Simulation summary

We ran r²SCAN+rVV10 on the tetragonal ZrSnBi(1 0 0) surface (P4/nmm) (top layer ZrSnBi, then ZrSnBi) and found that its outward displacement of the outermost Zr atoms relative to the slab centre is -0.19 Å, its outward displacement of the outermost Sn atoms relative to the slab centre is 0.20 Å and its outward displacement of the outermost Bi atoms relative to the slab centre is -0.08 Å.

We ran r²SCAN+rVV10 on the tetragonal BeSnSb2(1 0 1) surface (I-42d) (top layer a half layer of Sb, then Sn) and found that its outward displacement of the outermost Sb atoms relative to the slab centre is -0.26 Å.

We ran DFT (r2SCAN) on a (1 1 1) slab of cubic WN2 (tungsten dinitride) (Fd-3m) (top layer a half layer of N, then W) and found that its outward displacement of the outermost N atoms relative to the slab centre is -0.29 Å.

When the (10-1) surface of Sr2MnMoO6 (P21/c) (ending in O over O and O) is calculated with r²SCAN+U, the outward displacement of the outermost O atoms relative to the slab centre is -0.15 Å.

When a (10-10) slab of hexagonal Bi3(TeO6)(BO3) (P6_3) (top layer a half layer of O, then a half layer of O and O) is calculated with DFT (r2SCAN), the outward displacement of the outermost O atoms relative to the slab centre is -0.20 Å.

When the monoclinic MnZr2Se4(0 0 1) surface (C2/m) (top layer Se, then Zr) is calculated with DFT (r2SCAN), the outward displacement of the outermost Se atoms relative to the slab centre is 0.05 Å.

When the orthorhombic Y2PdCuAl4(1 0 0) surface (Amm2) (top layer a half layer of YCu, then Al) is calculated with DFT (r2SCAN), the outward displacement of the outermost Cu atoms relative to the slab centre is -0.52 Å and the outward displacement of the outermost Y atoms relative to the slab centre is -0.17 Å.

When the (001) surface of Sr3Se2S (Immm) (ending in Se over Sr) is calculated with r²SCAN+rVV10, the outward displacement of the outermost Se atoms relative to the slab centre is 0.00 Å.

When the (010) surface of LaAsS3 (Pna21) (ending in S over 2 S) is calculated with DFT (r2SCAN), the outward displacement of the outermost S atoms relative to the slab centre is -0.14 Å.

When the hexagonal Zr3RhPd2Al3(10-10) surface (P-62m) (top layer Zr, then Pd) is calculated with DFT (r2SCAN), the outward displacement of the outermost Zr atoms relative to the slab centre is -0.23 Å.

We ran DFT (r2SCAN) on a (11-20) slab of rhombohedral GdAlO3 (gadolinium aluminate) (R-3c) (top layer 2 O, then O) and found that its outward displacement of the outermost O atoms relative to the slab centre is -0.19 Å.

We ran DFT (r2SCAN) on the orthorhombic Nb2B3(1 1 0) surface (Cmcm) (top layer Nb, then Nb and B) and found that its outward displacement of the outermost Nb atoms relative to the slab centre is -0.20 Å.

When the (11-1) surface of KBiO2 (C2/c) (ending in K over O) is calculated with DFT (r2SCAN), the outward displacement of the outermost K atoms relative to the slab centre is -0.13 Å.

We ran DFT (r2SCAN) on the (103) surface of HoFe2Ge2 (I4/mmm) (ending in Fe over Ge) and found that its outward displacement of the outermost Fe atoms relative to the slab centre is -0.46 Å.

When the orthorhombic MnCo3Ga2(1 1 0) surface (Cmmm) (top layer a half layer of Mn, then Co) is calculated with DFT (r2SCAN), the outward displacement of the outermost Mn atoms relative to the slab centre is 0.04 Å.

When the orthorhombic PbYb2S4(1 1 0) surface (Pnma) (top layer S (out of Pb2S2), then Yb (out of YbS), a half layer of S, S (out of YbS), YbS, Pb2S (out of Pb2S2) and YbS) is calculated with r²SCAN+rVV10, the outward displacement of the outermost S atoms relative to the slab centre is -0.10 Å.

We ran r²SCAN+rVV10 on the trigonal zirconium molybdate(0001) surface (P-31c) (top layer 3 O, then 3 Mo) and found that its outward displacement of the outermost O atoms relative to the slab centre is -0.02 Å.

When the (1-10) surface of C2H5KN3O3PS2 (P-1) (ending in S over half a plane of H and HN) is calculated with r²SCAN+rVV10, the outward displacement of the outermost S atoms relative to the slab centre is 0.02 Å.

We ran r²SCAN+rVV10 on the monoclinic PdSe2O5(3 1 0) surface (C2/c) (top layer Se (out of SeO2), then 2 O, O, 2 O (out of SeO2) and Pd2Se2) and found that its outward displacement of the outermost Se atoms relative to the slab centre is -0.05 Å.

We ran r²SCAN+U on the monoclinic Cs2CrH4F10(0 1 1) surface (P2_1/c) (top layer HF (out of HF2), then F (out of HF2) and CsH2F) and found that its outward displacement of the outermost F atoms relative to the slab centre is 0.12 Å and its outward displacement of the outermost H atoms relative to the slab centre is -0.94 Å.

We ran r²SCAN+rVV10 on a (0 1 0) slab of orthorhombic AlOCl (aluminum oxychloride) (Pca2_1) (top layer Cl, then Al) and found that its outward displacement of the outermost Cl atoms relative to the slab centre is 0.01 Å.

We ran DFT (r2SCAN) on the orthorhombic Sb6O7(SO4)2(0 1 0) surface (Ccc2) (top layer O, then Sb) and found that its outward displacement of the outermost O atoms relative to the slab centre is 0.17 Å.

When the M'-lutetium tantalate(1 1 -1) surface (P2/c) (top layer O, then O, O and TaO) is calculated with DFT (r2SCAN), the outward displacement of the outermost O atoms relative to the slab centre is 0.12 Å.

We ran DFT (r2SCAN) on the rhombohedral RbYO2(0001) surface (R-3m) (top layer a half layer of Rb, then O) (remark: The ionisation energy lies outside the usual range, so it may be wrong) and found that its outward displacement of the outermost Rb atoms relative to the slab centre is -0.30 Å.